Q: What does PBEsol give for K2PbZrSe4 (P2/m)?
A: The calculated largest spacing between adjacent energy levels near the Fermi level is 0.296 eV and the calculated ε(lowest unoccupied) − ε(highest occupied) is 0.296 eV.

Task: estimate the PBEsol result for the (001) facet of intermetallic ScRu₄Sn₆ (No. 121) (4.9 Å film).
Answer: surface energy σ 1.58 J/m^2

Task: estimate the r2SCAN result for the (110) facet of intermetallic Ir₃PtAl₄ (No. 123) (10.3 Å film).
Answer: average nearest-neighbor distance ⟨dNN⟩ 2.566 angstrom, film thickness (nucleus to nucleus) 8.609 angstrom and minimum interatomic distance 2.514 angstrom

Q: What does r2SCAN give for neutral Al on the As site (AlAs) (next to 6 In) in ordered In₀.₇₅Al₀.₂₅As (No. 166) (32-atom cell)?
A: The mean density of states in a window of roughly ±0.4 eV centred on EF is 0.388 states/eV per atom.